the cesium iron fluoride CsFe2F7 in Immm, No. 71 was studied in r2SCAN+U, where its heat of formation equals -2.75 eV per atom.
BaCu2O2F2 in I41 was studied in r2SCAN, where its heat of formation equals -1.97 eV per atom.